Calculated properties

- LiOH (lithium hydroxide) in P4/nmm, #129: r2SCAN+rVV10 energy cost of exfoliation per unit area (ΔE_exf) 20.1 meV Å⁻², exfoliation energy 41 meV atom⁻¹, depth of the monolayer valence band maximum below the vacuum level 5.44 eV, monolayer electron affinity χ 0.75 eV, single-layer thickness (outermost atoms, center to center) 3.59 Å
- Al2S3 (aluminum sulfide) in I41/amd, #141, (1 1 0)-oriented surface, terminated by a half-occupied layer of Al over Al3S6, from the bulk band edges: HSE valence band maximum below the vacuum level 6.62 eV